LiCuHgPbTe4 (I-4) was studied in optB86b-vdW (remark: doubtful: it includes the strain energy of another functional's geometry), where its formation enthalpy equals -0.21 eV per atom.
Within TM, YBaNO (P4/mmm, tetragonal) is found to have a formation enthalpy of -1.87 eV per atom.
Within AM05, MgZnSn (P63mc) is found to have a formation enthalpy of -0.07 eV per atom.
Within r²SCAN+rVV10+SOC, MgPb2Sn2Se5 (R3m) is found to have a formation enthalpy of -0.66 eV per atom.
Within HSE, ZrCu3NiGa (R3m) is found to have a formation enthalpy of -0.25 eV per atom.
Within r²SCAN, CuGe4S2Se3 (R3m) (remark: doubtful: it relaxed to a cell whose proportions differ from the given one's by over 8%) is found to have a formation enthalpy of -0.17 eV per atom.
Within GGA-PBEsol, Na4SrP2 (R-3m) is found to have a formation enthalpy of -0.50 eV per atom.
CuPtSn8 (C222) was studied in DFT-LDA, where its formation enthalpy equals -0.18 eV per atom.
Bi2Te3 (C2/m, monoclinic) was studied in HSE06+D3(BJ) (remark: doubtful: it includes the strain energy of another functional's geometry), where its formation enthalpy equals -0.17 eV per atom. As measured, Bi2Te3 (rhombohedral, R-3m) has a formation enthalpy of -18.7 kcal/mol, or -0.162 eV/atom (298 K).
Within optB88-vdW, AgIrPt2 (Pmmm, orthorhombic) is found to have a formation enthalpy of 0.14 eV per atom.
CuCNTe (R3m, rhombohedral) was studied in PET-OMat-S+D3(BJ) (machine-learned potential), where its formation enthalpy equals 0.39 eV per atom.
Within GGA-PBEsol, TaSrP2O8 (C2/m, monoclinic) is found to have a formation enthalpy of -2.61 eV per atom.
Rh2Ir2YCa (Imm2, orthorhombic) was studied in r²SCAN+SOC, where its formation enthalpy equals -0.69 eV per atom.
InCuSr (C2/m, monoclinic) was studied in r²SCAN, where its formation enthalpy equals -0.31 eV per atom.
Ga4NP2As (Pmm2, orthorhombic) was studied in DFT-LDA, where its formation enthalpy equals -0.32 eV per atom.
HgZn5S5Se (P3m1) was studied in PBEsol+D3(BJ) (remark: doubtful: it includes the strain energy of another functional's geometry), where its formation enthalpy equals -0.70 eV per atom.
Within HSE, tetragonal WB (remark: doubtful: it includes the strain energy of another functional's geometry) is found to have a formation enthalpy of -0.39 eV per atom. Experiment gives WB (I41/amd) a formation enthalpy of -63 kJ/mol (α, tetragonal Bg α-MoB-type, 298 K).
Within GGA-PBEsol, Cu2NaAgSe2 (P-3m1, trigonal) is found to have a formation enthalpy of -0.33 eV per atom.
Hg3SSe2 (I-4m2, tetragonal) was studied in LAK (remark: doubtful: it includes the strain energy of another functional's geometry), where its formation enthalpy equals -0.05 eV per atom.
Within PET-MAD-S 1.6 (machine-learned potential), ordered MgSe0.4S0.2Te0.4 (Cm, monoclinic) is found to have a formation enthalpy of -1.33 eV per atom.
ZnCoBa2N (P4/mmm, tetragonal) was studied in GGA-PBEsol, where its formation enthalpy equals -0.34 eV per atom.
Within HSE, Gd2Ni2GeSi (P-6m2) (remark: doubtful: it includes the strain energy of another functional's geometry) is found to have a formation enthalpy of -0.73 eV per atom.
AuNaS2 (P4/mbm, tetragonal) was studied in PBEsol+D3(BJ), where its formation enthalpy equals -0.54 eV per atom.
Within r²SCAN+D4, Ba3In2As3P (C2) is found to have a formation enthalpy of -1.06 eV per atom.
α-Si3N4 (P31c, trigonal) was studied in WC (remark: doubtful: it includes the strain energy of another functional's geometry), where its formation enthalpy equals -1.16 eV per atom. As measured, Si3N4 (P31c) has a formation enthalpy of -828.9 kJ/mol (α).
Hg4SeTe3 (P3m1) was studied in r²SCAN, where its formation enthalpy equals -0.20 eV per atom.
Within SevenNet-l3i5 (machine-learned potential), ScLu2S4 (Cm, monoclinic) is found to have a formation enthalpy of -2.03 eV per atom.
Al2Ir6B (Fm-3m, cubic) was studied in HSE (remark: doubtful: it includes the strain energy of another functional's geometry), where its formation enthalpy equals -0.55 eV per atom.
Within PET-OMAD-S (machine-learned potential), Ga2B2P3Sb (R3m, rhombohedral) is found to have a formation enthalpy of -0.10 eV per atom.
HgSb2Se2Cl2 (C2/m) was studied in HSE (remark: doubtful: it includes the strain energy of another functional's geometry), where its formation enthalpy equals -0.45 eV per atom.
Sn4S3Se3Te2 (P3m1) was studied in r²SCAN+rVV10, where its formation enthalpy equals -0.38 eV per atom.
Within DFT-LDA, CsKRbIrH6 (F-43m) is found to have a formation enthalpy of -0.49 eV per atom.